Formula & Space group & Case & Method & Enthalpy of formation [eV/atom] \\
\hline
Gd$_{3}$ScO$_{6}$ & Cmc2$_{1}$, orthorhombic & - & DFT-r2SCAN & -3.71 \\
Ag$_{2}$Cu$_{2}$TiS$_{4}$ & I$\bar{4}$2m, tetragonal & nonmagnetic calculation & r²SCAN+rVV10 & -0.66 \\
Na$_{2}$AuBi & Cmcm, orthorhombic & - & DFT-r2SCAN & -0.45 \\
CsNdO2 & P63/mmc & - & DFT-r2SCAN & -2.77 \\
Sr$_{2}$Au$_{3}$Bi & P2$_{1}$/m, monoclinic & - & DFT-PBEsol & -0.68 \\
Ho3InN & Pm-3m & - & r²SCAN+rVV10 & -1.24 \\
Na2PbBr4 & Cmmm & - & HSEsol & -1.39 \\
LiMnCl$_{3}$ & R$\bar{3}$, rhombohedral & - & DFT-r2SCAN & -1.79 \\
UNiIr2 & P4/mmm & - & DFT-r2SCAN & -0.54 \\
SrPtIn & Pnma, orthorhombic & - & DFT-r2SCAN & -0.88 \\
Y2SnSe & R-3m & - & DFT-r2SCAN & -1.45 \\
Sc$_{2}$MgRh$_{5}$B$_{2}$ & P4/mbm, tetragonal & - & DFT-r2SCAN & -0.88 \\
ScNbRu$_{2}$ & Fm$\bar{3}$m, cubic & - & DFT-r2SCAN & -0.60 \\
MgPtP & Pnma, orthorhombic & nonmagnetic calculation & r²SCAN+rVV10 & -0.68 \\
KScW$_{2}$O$_{8}$ & P$\bar{3}$m1, trigonal & - & r²SCAN+rVV10 & -2.69 \\
6H-Ba$_{3}$Fe$_{2}$TeO$_{9}$ & - & - & r²SCAN+U & -2.29 \\
InSb$_{3}$S$_{6}$ & Cmc2$_{1}$, orthorhombic & - & HSE06+D3 & -0.30 \\
MgGa$_{2}$SnN$_{4}$ & Pc, monoclinic & - & DFT-r2SCAN & -0.56 \\
BaCaV$_{2}$O$_{7}$ & Pnma, orthorhombic & - & r²SCAN+U & -2.94 \\
MgFeGe & P4/nmm, tetragonal & - & DFT-r2SCAN & -0.17 \\
WAl & Pm$\bar{3}$m, cubic & - & DFT-r2SCAN & 0.36 \\
tetragonal Sr3GaWO7 & I4mm, #107 & - & r²SCAN+U & -2.77 \\
BaCu2O2 & I41/amd & - & HSEsol & -1.46 \\
MnTi$_{2}$S$_{6}$ & P$\bar{3}$1m, trigonal & - & DFT-r2SCAN & -1.24 \\
CuSbS3 & Cc & - & r²SCAN+rVV10 & -0.12 \\
ZrCoP & Pnma, orthorhombic & - & DFT-r2SCAN & -1.14 \\
TiV$_{2}$O$_{4}$ & Cmmm, orthorhombic & - & r²SCAN+rVV10 & -2.77 \\
Rb$_{2}$Cu$_{2}$SnTe$_{4}$ & Ibam, orthorhombic & - & DFT-r2SCAN & -0.57 \\
Nb$_{2}$SbO$_{6}$F & Imma, orthorhombic & - & DFT-r2SCAN & -2.45 \\
ScAl$_{2}$CON & P3m1, trigonal & - & rev-vdW-DF2 & -1.58 \\
Y$_{2}$SiTe & R$\bar{3}$m, rhombohedral & - & DFT-r2SCAN & -1.30 \\
LaMn$_{6}$Ge$_{6}$ & Cmmm, orthorhombic & - & DFT-r2SCAN & -0.24 \\